LDA gives tetragonal KNb4O5F (P4/mmm, No. 123) an average DOS within approximately ±0.4 eV of the Fermi level of 0.242 states/eV per atom. LDA gives hexagonal TaW2MoS8 (P-6m2, No. 187) an average DOS within approximately ±0.4 eV of the Fermi level of 0.175 states/eV per atom. optB88-vdW predicts that orthorhombic TaNb3C4 (Pmm2, No. 25) ((100) plane strained biaxially by +2.4%) has an average DOS within approximately ±0.4 eV of the Fermi level of 0.237 states/eV per atom. PBE gives MnCu7Sb4 (Amm2) (-1% uniaxial strain along [001]) an average DOS within approximately ±0.4 eV of the Fermi level of 0.396 states/eV per atom, a spin polarisation near the Fermi level of -15.15 %, a max. atomic spin moment ms of 3.139 Bohr magnetons, a strain energy of 0.523 meV/atom and a stress along the uniaxial loading direction (positive for tension) of -0.963 GPa.